Simulation summary

Task: estimate the r2SCAN+rVV10 result for Ti₃YN₄ [#221].
Answer: shear modulus G 170 GPa and elastic modulus 416 GPa